Calculations on neutral Te_{S} (site 2 of 2) in monoclinic Mo3S3SeTe2 in Cm (36-atom supercell) with r2SCAN+D3(BJ) yield a calculated largest gap near EF of 0.806 eV and a calculated E_LUMO − E_HOMO of 0.806 eV.
With HISS, we obtain for a (010) slab of orthorhombic Al4CuPdCa2 in Amm2 (6.2-Å-thick slab) a work function of 3.55 eV.